| compound | symmetry | case | theory | remark | result |
|---|---|---|---|---|---|
| tetragonal Au₄O₃ | I4₁/amd, No. 141 | - | r²SCAN+D3(BJ)-ATM | - | density of states within about 0.4 eV of the Fermi level 0.329 states/eV per atom |
| orthorhombic SrCaCuGa | Amm2, No. 38 | - | r2SCAN | - | volume 28 Å³/atom |
| tetragonal SbVO₄ | I4₁/amd, No. 141 | - | rSCAN | doubtful | electron effective mass 0.83 m_e |
| CuSc2InN | P4/mmm | - | HSE06 | - | density of states within about 0.2 eV of the Fermi level 0.326 states/eV per atom |
| tetragonal NiAu | P4/nmm, No. 129 | at 6 GPa | r2SCAN | - | magnetic moment 0.3 μB/atom |
| orthorhombic Sc₃Bi₂S | Immm, No. 71 | - | LDA | - | volume 22 Å³/atom |
| HfIn3N4 | Pm-3m | +1.6% biaxial strain in the (110) plane | rVV10 | - | volume 14 Å³/atom |
| rhombohedral LaAuO₂ | R3̄m, No. 166 | +0.5% biaxial strain in the (0001) plane | HSE06 | - | lowest optical phonon at the zone centre (negative if imaginary) 83.71 cm⁻¹ |
| tetragonal InAlP₂ | I4̄2d, No. 122 | - | HSE06 | - | lowest optical phonon at the zone centre (negative if imaginary) 87.08 cm⁻¹ |
| tetragonal BaCdGa₂Al | I4̄m2, No. 119 | - | PBEsol | - | lowest optical phonon at the zone centre (negative if imaginary) 69.27 cm⁻¹ |
| rhombohedral Li₃NbSe₃Te | R3m, No. 160 | - | PET-OMAD-S (machine-learned potential) | without LO-TO splitting | highest zone-center phonon 402 cm-1 |
| Rh2Ni3 | Immm | -0.5% biaxial strain in the (100) plane | r2SCAN | - | density of states within about 0.2 eV of the Fermi level 0.967 states/eV per atom; spin polarisation near the Fermi level -62.73 %; largest spin moment on one atom 0.952 μB; energy relative to the unstrained cell 0.826 meV/atom; mean in-plane stress, positive in tension -2.219 GPa |
| monoclinic Ca₄Sn₂TeSe₅ | C2/m, No. 12 | - | PBEsol | doubtful: it relaxed to a cell whose proportions differ from the given one's by over 8% | electron effective mass 0.22 m_e |
| rhombohedral SrNiAuGa | R3m, No. 160 | - | r2SCAN | without LO-TO splitting | highest zone-center phonon 211 cm-1 |
| monoclinic Sr₂H₄Se₃S | Cm, No. 8 | - | r²SCAN+D3(BJ) | - | formation energy -1.0 eV/atom |
| orthorhombic MgHgBeS₃ | Imm2, No. 44 | -4.5% biaxial strain in the (001) plane, other dimensions held | HSEsol+SOC | - | theoretical band gap 2.8 eV |
| cubic CaLaCoGa | F4̄3m, No. 216 | - | r2SCAN | not the ground state | formation energy -0.2 eV/atom |
| Cd4S3Se | Pmm2 | - | PET-MAD-S 1.6 (machine-learned potential) | - | volume 26 Å³/atom |
| orthorhombic tantala | Pmmn, No. 59 | - | optPBE-vdW | without LO-TO splitting | highest zone-center phonon 975 cm-1 |
| monoclinic Zn₂Cd₂Se₃Te | Pm, No. 6 | - | SG4 | - | lowest optical phonon at the zone centre (negative if imaginary) 21.09 cm⁻¹ |
| monoclinic CsAlSe₂ | C2/c, No. 15 | - | optB88-vdW | doubtful: it includes the strain energy of another functional's geometry | formation energy -1.3 eV/atom |
| tetragonal Ag₄TiTe₄ | I4̄2m, No. 121 | -3% biaxial strain in the (110) plane | PET-OMAD-S+D3(BJ) (machine-learned potential) | - | energy relative to the unstrained cell 11.65 meV/atom; mean in-plane stress, positive in tension -2.411 GPa |
| orthorhombic La₂Sc₃P₄As | Imm2, No. 44 | +2.4% biaxial strain in the (010) plane, other dimensions held | SCAN | - | density of states within about 0.2 eV of the Fermi level 0.070 states/eV per atom |
| orthorhombic HfNb₂Mo | Cmmm, No. 65 | - | r2SCAN | - | density of states within about 0.4 eV of the Fermi level 1.112 states/eV per atom |
| orthorhombic VRuAgAu | Pmmm, No. 47 | - | PET-OMat-S (machine-learned potential) | - | bulk modulus 159 GPa |
| orthorhombic NbTaCr | Imma, No. 74 | - | PBEsol | - | bulk modulus 214 GPa |
| LaBiGa2O6 | R3 | - | HSE06 | - | theoretical smallest direct gap 4.567 eV |
| triclinic RbCdIrBr₅Cl | P1, No. 1 | - | TM | doubtful | electron effective mass 3.01 m_e |
| trigonal Rh₃Zn₂Sb | P3̄m1, No. 164 | - | r²SCAN+D3(BJ)-ATM+SOC | - | volume 14 Å³/atom |
| CsKRb2Mg4P4 | I4mm | - | PET-OMat-S (machine-learned potential) | - | elastic constant C44 13.29 GPa; Poisson's ratio (Hill average) 0.188; longitudinal speed of sound in a polycrystal 4.017 km/s; transverse speed of sound in a polycrystal 2.491 km/s; elastic Debye temperature 270.1 K |
| TaIr | Pnma | - | OFR2 | doubtful: it includes the strain energy of another functional's geometry | formation energy -0.6 eV/atom |
| monoclinic Lu₄Pt₄AlGa | C2/m, No. 12 | - | MACE-MPA-0 (machine-learned potential) | - | bulk modulus 119 GPa |